Calculated properties

DFT (r2SCAN) predicts that O trapped at a vacancy of V in V2N (P-31m) (O next to 5 V and 2 N) has a vibrational energy ħω of O in the fixed host (lowest of three modes) of 53 meV, a vibrational energy ħω of O in the fixed host (middle of three modes) of 65 meV and a vibrational energy ħω of O in the fixed host (highest of three modes) of 76 meV.
DFT (r2SCAN) gives interstitial oxygen (O_i) in trigonal Ta2C (P-3m1) (ground-state configuration, O adjacent to 4 Ta) a vibrational energy ħω of O in the fixed host (lowest of three modes) of 78 meV, a vibrational energy ħω of O in the fixed host (middle of three modes) of 78 meV and a vibrational energy ħω of O in the fixed host (highest of three modes) of 92 meV.
DFT (r2SCAN) predicts that diffusion of interstitial oxygen in orthorhombic Mo2C (Pbcn) (at the highest-energy transition state for diffusion along [001], O coordinated by 4 Mo and 2 C) has a vibrational energy ħω of O in the fixed host (lower of two modes across the path) of 45 meV and a vibrational energy ħω of O in the fixed host (higher of two modes across the path) of 80 meV.